| Crystal | System | Functional | Remark | Result |
|---|---|---|---|---|
| decomposition of surface-bound RuCl2(CO)3 to surface-bound RuCl(CO)3 and Cl on Ru(0001) with 7.9 coadsorbed NH per nm² | 1.02 nm² cell | harmonic transition-state theory on r²SCAN+rVV10//rev-vdW-DF2 | the same calculation in rev-vdW-DF2 missed its lab check on clean surfaces' barriers; the barrier may be too high, as the path starts above the reactants' lowest state; the layer rearranges into a higher form than its reference, and a lower one may exist; may be too fast, as any rise to the separated fragments isn't counted | log10 of the probability of reaction per impinging gas molecule at 300 °C, provided the layer does not block it 0.0 |
| amorphous In-Ga-Zn oxide (In:Ga:Zn = 1:4:1) | O atom (bonded to 2 In and 1 Ga; 2.92 Å from the defect) at an O vacancy holding one H (charge -1; as H on metal; the missing O was bonded to 3 Ga; nearest metals Ga at 1.5 Å, Ga at 2.1 Å, Ga at 2.4 Å, Ga at 3.7 Å and Ga at 3.8 Å) | LAK on r²SCAN geometries | such values missed their lab check; a learned potential made the glass; metals trap two of the electrons, and in HSE06 such forms are almost never as stable as charge +1 | nuclear quadrupole coupling constant C_Q of ¹⁷O 5.04 MHz |
| a-SiO2 with a surface fluorine concentration of 4.1 at./nm² | etch step (*O)SiF3 + ClF3(g) → *OClF2 + SiF4(g) (ClF3 breaking the last Si-O back bond; once the site has reacted with 1 HF), at the Si that starts bonded to F at 1.56, F at 1.57, F at 1.57 and O at 1.61 Å, whose 1.61 Å bond breaks, 1.45 nm² cell | r²SCAN+rVV10 | one patch of a glass that a learned potential made; one site of one small amorphous model; the surface is metastable, as it has a lower form | r(O–Cl) (newly formed bond, product) 1.80 Å |
| gaseous YCl(NiPr2) | name: chloro(diisopropylamido)yttrium | ωB97M-V//ωB97X-D3(BJ) | not checked against measurements | first adiabatic ionization energy (cation relaxes to a rearranged structure) 5.26 eV |